Simulation summary

chalcopyrite AgAlTe2, lithium dopant on an aluminum site, 1-in-8 replacement by r²SCAN => theoretical largest spacing between adjacent energy levels near the Fermi level 1.724 eV, theoretical highest occupied to lowest unoccupied eigenvalue gap 0.000 eV; vs experimental value: undoped AgAlTe2 (chalcopyrite, I-42d): band gap 2.27 eV (direct)
Ga2Si2O7 in C2/m, (110) surface, 9.7 Å film by r²SCAN+D4 => ionization potential (IP) 8.3 eV